Simulation summary

We ran r²SCAN+U shifted to the HSE06 gap on orthorhombic KMnO₄Rb₂ (space group Imm2) and found that its optical absorption edge at 1 μm⁻¹ (direct transitions only) is 3.70 eV, its calculated absorption onset relative to the band gap is 0.09 eV, its optical absorption edge at 10 μm⁻¹ (direct transitions only) is 3.98 eV, its α_dir(589 nm) is 0.00 per μm and its ideal solar cell efficiency for a 0.5 μm thick absorber with direct absorption only is 0.5 %.